At the r²SCAN level, the (11-22) surface of C14 TiZn2 (P63/mmc) shows a surface energy of 1.74 J/m². According to r2SCAN+rVV10, a (10-10) slab of CaGa2P2 (#194) has a surface energy of 0.98 J/m². According to r²SCAN, a (01-12) slab of Pt3GaB (#155) has a surface energy of 1.26 J/m². According to r²SCAN, a (010) slab of Ca2PtO4 (#55) has a surface energy of 1.49 J/m². At the r²SCAN level, a (001) slab of Fe2CoSn3 (#65) shows a surface energy of 0.88 J/m². According to r²SCAN, a (001) slab of Ba3In3N5 (#15) has a surface energy of 0.69 J/m². According to r2SCAN+rVV10, a (210) slab of MgCdSe2 (#33) has a surface energy of 0.51 J/m². At the r²SCAN level, a (0001) slab of NiGeF6 (#148) shows a surface energy of 0.67 J/m². According to PBEsol, a (110) slab of Ti6AuIn (#200) has a surface energy of 2.28 J/m². According to r²SCAN, a (11-1) slab of LaWBO6 (#4) has a surface energy of 0.78 J/m². At the r²SCAN level, a (310) slab of Hf3C2O (#12) shows a surface energy of 1.81 J/m². At the r2SCAN+rVV10 level, a (10-11) slab of Mg2ZnAs2 (#156) shows a surface energy of 0.65 J/m². According to r²SCAN, a (110) slab of Rb2CdSnS4 (#121) has a surface energy of 0.21 J/m². At the r²SCAN level, a (124) slab of MgCd3Te4 (#38) shows a surface energy of 0.30 J/m². At the r²SCAN level, a (001) slab of Cu2SnSe2S (#9) shows a surface energy of 0.30 J/m². According to r2SCAN+rVV10, a (120) slab of Ag2S3 (#43) (remark: may be polar) has a surface energy of 0.43 J/m². According to r²SCAN, the (10-11) surface of LaYO2 (R-3m) has a surface energy of 0.84 J/m². At the r2SCAN+rVV10 level, a (102) slab of Sc2Se3 (scandium(III) selenide) (#70) shows a surface energy of 0.73 J/m². According to r²SCAN, a (123) slab of Be2PbSiAs4 (#82) has a surface energy of 0.81 J/m². At the r²SCAN level, a (100) slab of TcCo2Ga4 (#123) shows a surface energy of 1.60 J/m². According to r²SCAN, a (601) slab of Sc8RuAg2 (#12) has a surface energy of 1.24 J/m². At the r²SCAN level, a (210) slab of HfWSi (#62) shows a surface energy of 2.35 J/m². According to r²SCAN, a (211) slab of TiW8 (#139) has a surface energy of 3.73 J/m². At the r²SCAN level, a (131) slab of Ti4GaN2 (#63) shows a surface energy of 2.13 J/m². According to r²SCAN, a (110) slab of Mg2AuInS4 (#8) (remark: perhaps lowered by a distortion) has a surface energy of 0.43 J/m². At the r²SCAN level, a (101) slab of KY(SeO3)2 (#62) shows a surface energy of 0.34 J/m². According to r²SCAN, a (101) slab of BaAs8 (#2) has a surface energy of 0.42 J/m². According to r²SCAN, the (001) surface of Sr4CaO5 (I4/m) has a surface energy of 0.63 J/m². At the r²SCAN level, a (210) slab of HfAu (#123) shows a surface energy of 1.71 J/m². According to r²SCAN, a (121) slab of K3AuTe (#62) has a surface energy of 0.17 J/m². At the r²SCAN level, a (110) slab of ε-vanadyl phosphate (#9) (remark: may be polar) shows a surface energy of 1.20 J/m². At the r2SCAN+rVV10 level, the (100) surface of Cu2SiSeS2 (Imm2) shows a surface energy of 0.50 J/m².